First-principles data

With learned potential, on a structure that it relaxed and DFT didn't, we obtain for the (110) surface of Au2GaTe3 in Cc, No. 9 a MLIP adsorption energy of OH at the MLIP-relaxed geometry, without DFT relaxation of 0.57 eV.
Calculations on Ag2MgBr4 in I-42m with r²SCAN+rVV10 yield a net spin moment of 0.00 μB per atom.
Calculations on Hg3BeTe4 in I-42m, No. 121 with HSE06 hybrid DFT yield a computed min. direct gap of 0.87 eV.
Calculations on the (113) surface of TaMn2Pt9 in P4/mmm with r2SCAN meta-GGA yield a specific surface energy of 1.91 J m-2.
Calculations on the (0001) surface of GdAl3 in P63/mmc with r2SCAN meta-GGA yield a WF of 3.84 eV.
With r²SCAN+rVV10, we obtain for the (010) surface of Hg3CdSe4 in Pmn2_1, No. 31 a specific surface energy of 0.27 J m-2.
With HSE06 hybrid DFT, we obtain for DyCuOSe in P4/nmm, No. 129 (remark: 4f levels left out) a computed min. direct gap of 2.35 eV and a computed E_g^SOC of 2.28 eV.
Calculations on GdTiO3 in Pnma with r²SCAN+U yield a bulk modulus K of 188 GPa.